Compound  System  Functional  Remark  Result
substrate-free Hf$_{0.5}$Zr$_{0.5}$O$_2$ film with a thickness of 8 cation layers, cut parallel to the (101) plane of the polar Pca21 crystal  polar axis along c, alternating Hf and Zr planes, 4 H$_2$O adsorbed on each surface and 1 H⁺ transferred from the positive to the negative surface per 37 Å² cell  r²SCAN+rVV10  not checked against measurements  ratio of mid-film to bulk polar displacement along the bulk polar direction 107 %; magnitude of the in-plane cation off-centering relative to the anions at the slab center 0.217 Å; u$_{cation}$ − u$_{anion}$ at the slab center, projected on the normal pointing to the positive face 0.218 Å
substrate-free ZrO$_2$ film with a thickness of 6 cation layers, cut parallel to the (010) plane of the polar Pca21 crystal  polar along c, each face carrying 3 H$_2$O per 27 Å² surface cell  r²SCAN+rVV10  not checked against measurements  ratio of mid-film to bulk polar displacement along the bulk polar direction 110 %; magnitude of the in-plane cation off-centering relative to the anions at the slab center 0.318 Å; magnitude of the out-of-plane cation off-centering relative to the anions at the slab center 0.000 Å
substrate-free HfO$_2$ film with a thickness of 8 cation layers, cut parallel to the (110) plane of the polar Pca21 crystal  polar axis along c, each face with 1 extra O in peroxide form per 36 Å² surface cell  r²SCAN+rVV10  not checked against measurements  ratio of mid-film to bulk polar displacement along the bulk polar direction 88 %; magnitude of the in-plane cation off-centering relative to the anions at the slab center 0.252 Å; magnitude of the out-of-plane cation off-centering relative to the anions at the slab center 0.003 Å
free-standing wz-AlN(10$\bar{1}$0) (bulk space group P6_3mc, thickness of 6 cation layers)  2×1 supercell, 3 HF adsorbed on each surface per 31 Å² cell  r²SCAN+rVV10  not checked against measurements  ratio of mid-film to bulk polar displacement along the bulk polar direction 100 %; magnitude of the in-plane cation off-centering relative to the anions at the slab center 0.588 Å; magnitude of the out-of-plane cation off-centering relative to the anions at the slab center 0.000 Å
free-standing wz-ZnO(10$\bar{1}$0) (bulk space group P6_3mc, thickness of 6 cation layers)  2×1 supercell, 3 H$_2$O adsorbed on each surface per 34 Å² cell  r²SCAN+rVV10  not checked against measurements  ratio of mid-film to bulk polar displacement along the bulk polar direction 100 %; magnitude of the in-plane cation off-centering relative to the anions at the slab center 0.624 Å; magnitude of the out-of-plane cation off-centering relative to the anions at the slab center 0.000 Å
free-standing wz-GaN(11$\bar{2}$0) (bulk space group P6_3mc, thickness of 10 cation layers)  under +2% biaxial strain, clean surfaces  r²SCAN+rVV10  not checked against measurements  ratio of mid-film to bulk polar displacement along the bulk polar direction 100 %; magnitude of the in-plane cation off-centering relative to the anions at the slab center 0.663 Å; magnitude of the out-of-plane cation off-centering relative to the anions at the slab center 0.000 Å